HSE gives a PbBrI(001) slab in No. 62 (10.6 Å thick film) an electron affinity χ of 3.97 eV.
DFT-LDA predicts that the (100) surface of KLi2SbSe4 in I-42m (10.5 Å film) has an electron affinity χ of 4.31 eV.
HSE06+D3 gives a sheet of HgI2 in I41/amd (2 layers) an electron affinity χ of 4.35 eV.
r2SCAN+D4 gives an InCdPSe(11$\bar{2}$0) slab in No. 160 (10.5 Å thick film) an electron affinity χ of 4.12 eV.
vdW-DF3-opt2 predicts that an Al$_{2}$GeO$_{5}$(001) slab in No. 63 (14.2 Å thick film) has an electron affinity χ of 4.72 eV.
HSE12 gives a sheet of InGaSe3 in P21/m (3 layers) (remark: doubtful) an electron affinity χ of 4.11 eV.
GGA-PBEsol gives an AlFeO$_{4}$(110) slab in No. 109 (8.7 Å thick film) (remark: not the ground state) an electron affinity χ of 7.31 eV.
r2SCAN+D3(BJ) gives a two-dimensional (2D) nanosheet of MoWSnS$_{6}$ in No. 8 (1 ML) an electron affinity χ of 5.45 eV.
r2SCAN+D3(BJ) gives a two-dimensional (2D) nanosheet of TaScO$_{4}$ in No. 10 (number of layers: 2) an electron affinity χ of 4.32 eV.
HSE predicts that a Bi$_{2}$RuNaO$_{6}$(001) slab in No. 14 (8.0 Å thick film) (remark: not the ground state) has an electron affinity χ of 3.41 eV.
DFT-LDA gives a two-dimensional (2D) nanosheet of Ge$_{2}$SSe in No. 26 (number of layers: 4) (remark: doubtful) an electron affinity χ of 3.78 eV.
vdW-DF2 gives the (010) surface of Pb3CdSnTe5 in Cm (6.7 Å film) an electron affinity χ of 4.61 eV.
HISS predicts that a CuYS$_{2}$(001) slab in No. 19 (12.4 Å thick film) has an electron affinity χ of 4.04 eV.
r²SCAN gives a two-dimensional (2D) nanosheet of ZrHf$_{2}$S$_{2}$Se$_{4}$ an electron affinity χ of 5.06 eV.
HLE16 gives neutral $\mathrm{Pd_{Se}}$ (3-fold site) in a sheet of Pd$_{2}$Se$_{3}$ (20 atoms per supercell) an electron affinity χ of 6.03 eV.
HSE gives a Ca$_{4}$BaTe$_{5}$(110) slab in No. 12 (8.6 Å thick film) an electron affinity χ of 2.72 eV.
HSE gives an AuCuCs$_{2}$Cl$_{2}$Br$_{4}$(100) slab in No. 139 (11.2 Å thick film) an electron affinity χ of 4.92 eV.
GGA-PBEsol gives a HgCu$_{2}$GeS$_{3}$Se(010) slab in No. 8 (3.9 Å thick film) an electron affinity χ of 4.73 eV.
N12-SX predicts that a two-dimensional (2D) nanosheet of Hf$_{4}$Se$_{5}$Te$_{3}$ in No. 6 (1 ML) (remark: doubtful: this k-mesh is coarse for a metal) has an electron affinity χ of 4.64 eV.
r²SCAN gives a SnRhZrLi(110) slab in No. 216 (9.0 Å thick film) an electron affinity χ of 3.08 eV.
sX-LDA gives a Sr$_{2}$Ba$_{2}$P$_{2}$O(100) slab in No. 139 (9.6 Å thick film) an electron affinity χ of 1.68 eV.
GGA-PBEsol predicts that a CrNaCs$_{2}$F$_{6}$(110) slab in No. 225 (6.1 Å thick film) has an electron affinity χ of 2.12 eV.
HSE gives a two-dimensional (2D) nanosheet of RuI$_{3}$ (remark: doubtful) an electron affinity χ of 5.00 eV.
HSE03 predicts that a sheet of ZnIn2Se4 (remark: doubtful) has an electron affinity χ of 6.56 eV.